Calculated properties

Pt-Au compound PtAu₇ in Fm3̄m, no. 225, neutral interstitial Au (Auᵢ), 32-atom cell, Pt-rich by optB88-vdW (remark: doubtful: it includes the strain energy of another functional's geometry) => defect formation enthalpy ΔHf 5.00 eV
K2FeO6I in Fm-3m, neutral I vacancy, 40-atom cell by r²SCAN+rVV10 (remark: not the ground state; doubtful: the moment doesn't fit the electron count, so bands are partly filled on this k-mesh) => total spin moment ms of the cell 13.67 μ_B, largest local magnetic moment (spin contribution) 4.045 μ_B
Ba-Ga-Al compound BaGa₃Al₄ in P4/mmm, no. 123, Ca incorporated on the Ba sublattice (Ca_Ba), 1 in 4 by r2SCAN meta-GGA => energy of substitution 0.55 eV
Cd₄ZnHgSe₅Te in Cm, no. 8 by r2SCAN meta-GGA => me* 0.08 m_e
GeO₂ in Ibam, no. 72 by r2SCAN meta-GGA (remark: doubtful) => directionally averaged hole effective mass (harmonic mean) 3.749 m_e
ordered Ba₀.₅Sr₀.₅Te in R3̄m, no. 166, (101̄0) surface, 8.3 Å film by DFT (PBEsol) => E_surf 0.73 J m⁻²
Na₅HCl₄ in R3̄m, no. 166, (112̄0) surface, 5.8 Å film by r2SCAN meta-GGA => E_surf 0.40 J m⁻²
Fe-Rh-Co compound FeRh₄Co in Pmmm, no. 47, neutral vacancy on the Rh sublattice (V_Rh) (next to 4 Co and 8 Rh), 48-atom cell by r2SCAN meta-GGA => density of states N(E) averaged over approximately EF ± 0.4 eV 1.082 states/eV per atom, spin polarization near the Fermi level -0.28 %, largest local magnetic moment (spin contribution) 3.304 μ_B
magnesium tantalum oxide (Mg₃Ta₆O₁₁) in P3̄m1, no. 164, Se incorporated on the O sublattice (Se_O) (next to 4 Ta), 1 in 22 by DFT (PBEsol) => energy of substitution 6.15 eV
iron nickel platinum boride (Fe₆NiPtB₈) in C2, no. 5 by DFT-LDA (remark: doubtful: it includes the strain energy of another functional's geometry) => mixing energy relative to Fe₃NiB₄ and Fe₃PtB₄ in the Imm2 structure 5.422 meV per atom
BaTiO3 in C2221 by GW (G0W0@r²SCAN) => calculated largest Eg near the Fermi energy 3.771 eV, calculated HOMO-LUMO gap 3.771 eV; vs observed: BaTiO3 (perovskite, P4mm): band gap 3.3 eV (approximate)
Pt-Cu compound Pt₂Cu₃ in Pm, no. 6, neutral vacancy on the Pt sublattice (V_Pt) (site 1 of 4), 30-atom cell by DFT (PBEsol) => density of states N(E) averaged over approximately EF ± 0.4 eV 0.562 states/eV per atom
indium manganese vanadium fluoride (InMnVF₆) in P312, no. 149, (112̄0) surface, 5.5 Å film by DFT (PBEsol) => magnetic moment 0.78 Bohr magnetons per atom
zirconium nitride (Zr₄N₅), slab model of the (100) surface, about 11 Å thick, with C for the outermost N by DFT-LDA => density of states N(E) averaged over approximately EF ± 0.2 eV 0.145 states/eV per atom
Pt-Cu compound Pt₂Cu in I4/mmm, no. 139, (001) surface, 22.3 Å film by HSE06 hybrid DFT => work function 5.86 eV
zirconium tantalum carbide (ZrTa₂C₃) in I4/mmm, no. 139 by r2SCAN meta-GGA => heat of formation -0.84 eV per atom